wurtzite AlN with Y on 8.33% of the cation sites, (0001) film at -2% biaxial strain, one quasi-random Al44Y4N48 cell
functional: r2SCAN+rVV10
remark: this method missed its lab check
optical permittivity perpendicular to c: 4.43
optical permittivity along c: 4.63

the gas-phase dissociative ionization e⁻ + CF3OCF=CF2 → CF3OCFCF⁺ + F + 2 e⁻, parent molecule: perfluoro(methyl vinyl ether)
functional: CCSD(T)//ωB97X-D3(BJ)
remark: a ground state's spin is unsure
thermochemical threshold energy at 0 K: 15.08 eV

dissociation of adsorbed MoCl4 into adsorbed MoCl3 and Cl on Cl-precovered Mo(110) (5.3 Cl atoms per nm²), supercell area of 1.12 nm²
functional: harmonic transition-state theory on optB88-vdW//rev-vdW-DF2
remark: the same calculation in rev-vdW-DF2 missed its lab check on clean surfaces' barriers; the layer rearranges into a higher form than its reference, and a lower one may exist; may be too fast, as any rise to the separated fragments isn't counted; further bonds break past the saddle
log10 of the reaction probability per collision from the gas (300 °C, if the layer doesn't block it): 0.0

gas-phase dissociation SnMe2Cl2 → SnMe2Cl + Cl
functional: PBE0-D3(BJ)//ωB97X-D3(BJ)
remark: not checked against measurements
bond dissociation energy at 0 K: 4.00 eV

polar-oriented GaN with Si3N4 overlayers, Si atom (bonded to 3 N at 1.73 to 2.10 Å and 1 Ga at 2.52 Å; 2.5 Å from the defect's centre; 1.7 Å into the amorphous Si3N4 from the interface at the Ga face (0001) of GaN) at a Ga dangling bond (backed by three N) (charge -1; 0.5 Å into the GaN from the interface at the Ga face (0001) of GaN) in a stack
functional: HSE06 ΔSCF
remark: atoms' shifts narrowly missed their lab check; one small model of the interface; the defect has rebonded away from its first site; the frozen core made Si's shifts 12% too large in test molecules
core-level Si 2p binding-energy shift (relative to the mean line inside the amorphous Si3N4 without the defect): -0.85 eV

orthorhombic rhodium monosilicide (RhSi) (Pnma, #62), nitrogen diffusing interstitially, fastest direction: [010]
functional: r2SCAN+rVV10 + harmonic transition-state theory on rescaled r2SCAN geometries and vibrations
remark: not checked against measurements
log10 of the diffusivity in m²/s (100 °C): -18.4
log10 of the diffusivity in m²/s (400 °C): -13.0
log10 of the diffusivity in m²/s (800 °C): -10.5
activation energy of diffusion (Arrhenius slope at 400 °C): 0.89 eV
log10 of the diffusion prefactor D0 in m²/s (400 °C): -6.4

an O vacancy with added 2 H near the interface of amorphous SiO2 on amorphous InGaZnO4, 0.3 Å into the amorphous SiO2 from interface 1
functional: HISS
remark: one site in one model; a nearby site is lower; a lower state of another sort isn't counted; the passivant doesn't stay bonded at the defect; its depth differs with its charge; not checked against measurements
passivation reaction energy (negative if exothermic) exchanging atoms with H2 molecules (Fermi level at mid-gap of amorphous InGaZnO4): -2.52 eV

clean Si(001)-2×1, reaction BH3(g) → BH2* + H* (dissociative adsorption) at neighbouring atoms of two dimers in one row (bare Ge and bare Ge), 2.36 nm² cell
functional: r2SCAN+rVV10
zero-point correction to the activation barrier (from the adsorbed state): -0.07 eV
zero-point correction to the transition-state energy (relative to the separated reactants): 0.02 eV
zero-point correction to the adsorption energy before reaction: 0.08 eV
zero-point correction to the reaction energy (from the separated reactants to the product): 0.06 eV

L12 ScPd3
functional: HSE06
remark: not checked against measurements
Fermi surface area summed over both spins: 20.4 Å⁻²
mean Fermi velocity: 8.28 ×10⁵ m/s
density of states at the Fermi level: 0.258 states/(eV atom)

cubic platinum (Pt) (Fm-3m, #225), F_i, p(F2) = 1 bar, compound formation neglected
functional: PBEsol on rescaled r2SCAN geometries
remark: not checked against measurements; run without spin, though r2SCAN would give the crystal moments
log10 of the solubility in F atoms per host atom (100 °C): -42.8
log10 of the solubility in F atoms per host atom (400 °C): -25.5
log10 of the solubility in F atoms per host atom (800 °C): -17.4

Sc:HfO2 in the antipolar Pbca phase, 6.25 cation% Sc, with compensating V_O on 1.56% of O sites, fully relaxed, single Hf30Sc2O63 SQS
functional: HSE06 on r2SCAN+rVV10 geometries
remark: not checked against measurements
calculated band gap (counting any defect levels): 5.13 eV

W(110)-supported Mn2 cluster, most stable configuration found, no reaction with the surface
functional: PBEsol
remark: the same calculation in r2SCAN+rVV10 missed its lab check
binding energy per atom against isolated adatoms (positive if bound): 0.17 eV
energy to detach one atom as an isolated adatom: 0.33 eV
binding energy per atom against free atoms (positive if bound): 4.07 eV

tetragonal copper dialuminide (CuAl2) (I4/mcm, #140), vanadium replacing copper
functional: PBEsol
remark: it's magnetic in only some functionals
local magnetic moment of the V defect atom along the cell's: 0.00 μB

a-InGaZnO (In:Ga:Zn = 3:1:2), hydroxyl's O at an O vacancy holding two H (charge +2)
functional: r2SCAN ΔSCF
remark: a learned potential made the glass; without the cell's charged background, about 0.2 eV higher per unit of positive charge; some sites include a lasting rearrangement of the glass
core-level O 1s binding-energy shift (relative to its element's mean in the defect-free film, mean over 5 sites): 1.42 eV
core-level O 1s binding-energy shift (relative to its element's mean in the defect-free film, lowest of 5 sites): 1.20 eV
core-level O 1s binding-energy shift (relative to its element's mean in the defect-free film, highest of 5 sites): 2.10 eV

substitutional Bi on the Sn site in freestanding 1T-SnS2 monolayer
functional: dielectric-dependent range-separated hybrid r2SCAN
most stable charge with Fermi level in mid gap: 0.00 e
highest stable charge: 1 e
lowest stable charge: -1 e

Ga(CH3)3 + BCl3 → Ga(CH3)2Cl + BCl2CH3 (gas-phase ligand exchange)
functional: ωB97M-V//ωB97X-D3(BJ)
Eckart tunneling factor at the highest transition state (100 °C): 1.1
Eckart tunneling factor at the highest transition state (200 °C): 1
Eckart tunneling factor at the highest transition state (300 °C): 1
Eckart tunneling factor at the highest transition state (400 °C): 1